Computed values

Calculations on a neutral Te antisite on the Pt site (site 4 of 4) in trigonal ordered PtSe1.5Te0.5 (space group P3m1) (36-atom host supercell) with BEEF-vdW (remark: doubtful: the average over energy may be far from the value at the Fermi level itself, and can even change the other way) yield a density of states within about 0.4 eV of the Fermi level of 0.343 states/eV per atom.
Calculations on triclinic Ge1 Pt2 Si2 (space group P-1) with DFT (PBEsol) yield a density of states within about 0.4 eV of the Fermi level of 0.307 states/eV per atom.
With BEEF-vdW, we obtain for the neutral Se self-interstitial in rhombohedral Cr1 Mn4 Se8 (space group R-3m) (26-atom host supercell) a density of states within about 0.4 eV of the Fermi level of 0.601 states/eV per atom, a spin polarisation near the Fermi level of -18.82 %, a net spin moment of the cell of 33.34 μB and a largest spin moment on one atom of 3.928 μB.
Calculations on trigonal Au3 Bi1 In1 (space group P3m1) with DFT (r2SCAN) yield a density of states within about 0.4 eV of the Fermi level of 0.339 states/eV per atom.
With DFT (PBEsol), we obtain for a neutral Ni antisite on the Fe site (site 2 of 3) in tetragonal Fe7 Ni1 (space group I4/mmm) (32-atom host supercell) a density of states within about 0.4 eV of the Fermi level of 1.091 states/eV per atom, a spin polarisation near the Fermi level of -15.88 %, a net spin moment of the cell of 68.35 μB and a largest spin moment on one atom of 2.571 μB.
Calculations on a neutral Fe vacancy in tetragonal Fe2 Ga1 Si1 (space group P4/mmm) (32-atom host supercell) with DFT (PBEsol) yield a density of states within about 0.4 eV of the Fermi level of 0.842 states/eV per atom, a spin polarisation near the Fermi level of -17.30 % and a largest spin moment on one atom of 0.747 μB.
Calculations on Ta substituting for Zr (site 2 of 3) in trigonal ordered Hf0.5Zr0.5C (space group P3m1) (on 1 of 9 sublattice sites) with r²SCAN+rVV10 yield a density of states within about 0.4 eV of the Fermi level of 0.137 states/eV per atom.
Calculations on Bi substituting for Nb in rock-salt NbC (space group Fm-3m) (1 in 16) with rMGGAC yield a density of states within about 0.4 eV of the Fermi level of 0.315 states/eV per atom.
Calculations on a neutral Al vacancy (next to 5 As) in triclinic Al5 As3 Ga1 N3 (space group P1) (24-atom host supercell) with DFT (r2SCAN) yield a density of states within about 0.4 eV of the Fermi level of 0.192 states/eV per atom.
Calculations on Y substituting for Zr in ZrIrIn5 (space group P4/mmm) (1 in 4) with r²SCAN+SOC yield a density of states within about 0.4 eV of the Fermi level of 0.378 states/eV per atom.
With hybrid DFT (HSE06), we obtain for a neutral Ag-on-Au antisite (next to 2 Ag, 7 Au and 2 Ge) in Au6Ag2Ge (space group Cmmm) (27-atom cell) (remark: doubtful: the cells may differ in a second way, such as a distortion that only some of them made, so their differences needn't come from the stated change) a density of states within about 0.4 eV of the Fermi level of 0.260 states/eV per atom.
With SCAN, we obtain for Fe3Pd2 (space group P4/mmm) a density of states within about 0.4 eV of the Fermi level of 0.639 states/eV per atom, a spin polarisation near the Fermi level of -62.90 % and a largest spin moment on one atom of 3.249 μB.
With r²SCAN+SOC, we obtain for a neutral Se vacancy in trigonal Pt1 Se2 Te2 Zr1 (space group P-3m1) (24-atom host supercell) a density of states within about 0.4 eV of the Fermi level of 0.369 states/eV per atom.
Calculations on a neutral Cu vacancy (site 5 of 5) in orthorhombic Cu10 In1 La1 (space group Pmmm) (24-atom host supercell) with r²SCAN+SOC yield a density of states within about 0.4 eV of the Fermi level of 0.397 states/eV per atom.
Calculations on a neutral Rh antisite on the La site in tetragonal As2 La1 Rh1 Ru1 (space group I-4m2) (25-atom host supercell) with hybrid DFT (HSE06) yield a density of states within about 0.4 eV of the Fermi level of 0.359 states/eV per atom.
Calculations on Cd substituting for Mg (14-fold site) in tetragonal Ge1 La4 Mg3 (space group P4/mmm) (on 1 of 12 sublattice sites) with DFT-LDA yield a density of states within about 0.4 eV of the Fermi level of 1.020 states/eV per atom.